BCInO, sheet
functional: PBEsol
remark: doubtful
electron affinity: 6.56 eV

MoSSe, sheet
functional: PBE
remark: doubtful
electron affinity: 4.44 eV